Computed values

rSCAN predicts that CsCl-type TaW has an average volume per atom of 16.8 Å³ per atom.